r2SCAN+rVV10 run on I4/mcm V5Si3(110) on P-4m2 AlInP2(100) [zincblende (110)] (remark: this method failed a lab check: work of separation) finished: work of separation (WoS) = 2.71 J/m2
r2SCAN+rVV10 run on Ni3Sn4(100)/Co2B(101) junction finished: work of separation (WoS) = 3.63 J/m2, minimum interfacial distance = 1.89 Å, contact potential V_c = -0.178 eV
r2SCAN+rVV10 run on CoGa(111)/NiSb(10-10) junction, coincidence cell 4 finished: work of separation (WoS) = 2.26 J/m2, minimum interfacial distance = 2.31 Å, contact potential V_c = -0.254 eV
HSE06 with spin–orbit coupling run on InxAl1−xAs (x = 0.1875)/AlAs1−xPx (x = 0.25) heterojunction, strained to AlAs (110) finished: conduction band offset ΔE_c (positive if lower in In0.1875Al0.8125As) = -0.126 eV, valence band offset ΔE_v (positive if lower in AlAs0.75P0.25) = 0.281 eV, calculated E_g(In0.1875Al0.8125As) = 1.82 eV, calculated E_g(AlAs0.75P0.25) = 1.97 eV
r2SCAN+rVV10 with HSE06 band edges run on film of Tl(0001) on La2O2Se(0001) (remark: this method failed a lab check: a barrier's change between two metals on one substrate) finished: n-type barrier height = 1.40 eV, p-type barrier height = 1.86 eV
r2SCAN+rVV10 run on P-6m2 LiPd(0001) on I4/mmm In(101) finished: work of separation (WoS) = 2.26 J/m2, minimum interfacial distance = 2.61 Å, contact potential V_c = 1.29 eV
r2SCAN+rVV10 run on SiS2(100)/hexagonal MoTe2(0001) junction finished: work of separation (WoS) = 0.147 J/m2, minimum interfacial distance = 3.75 Å, interface dipole = -0.113 eV
r2SCAN+rVV10 with HSE06 band edges run on LaRhO3(100) deposited on AlP(110) finished: valence band offset ΔE_v (positive if lower in AlP) = 0.0507 eV, conduction band offset ΔE_c (positive if lower in AlP) = -0.0680 eV
r2SCAN+rVV10 run on P4mm PbTiO3(100) on I41/a BaMoO4(001) finished: work of separation (WoS) = 1.15 J/m2, minimum interfacial distance = 2.17 Å, interface dipole = 0.603 eV
r2SCAN+rVV10 with HSE06 band edges run on SrCuAs(10-12) deposited on RbN3(112) finished: valence band offset ΔE_v (positive if lower in RbN3) = 3.93 eV, conduction band offset ΔE_c (positive if lower in RbN3) = -1.10 eV
r2SCAN+rVV10 with HSE06 band edges run on film of V2AlC(0001) on AgInSe2(101) (remark: this method failed a lab check: a barrier's change between two metals on one substrate) finished: n-type barrier height = 0.198 eV, p-type barrier height = 0.685 eV
HSE06 with spin–orbit coupling run on InxGa1−xAs (x = 0.9375)/In0.125Al0.875As0.6875P0.3125 heterojunction, strained to In0.9375Ga0.0625P (001) finished: conduction band offset ΔE_c (positive if lower in In0.9375Ga0.0625As) = 0.753 eV, valence band offset ΔE_v (positive if lower in In0.125Al0.875As0.6875P0.3125) = 0.547 eV, calculated E_g(In0.9375Ga0.0625As) = 0.348 eV, calculated E_g(In0.125Al0.875As0.6875P0.3125) = 1.65 eV